Calculated properties

Formula & Space group & System & Functional & Remark & Shortest As–O bond length, q = +3 [Å] & Displacement of As from the lattice site in charge state +3 [Å] & Shortest As–O bond length, q = +2 [Å] & Displacement of As from the lattice site in charge state +2 [Å] & Shortest As–O bond length, q = 0 [Å] & Displacement of As from the lattice site in charge state 0 [Å] \\
\hline
WO₃ & P2₁/c & As_{W} defect & DD-RSH-CAM & this charge state isn't settled & 1.62 & 0.69 & 1.65 & 0.75 & 1.74 & 0.32 \\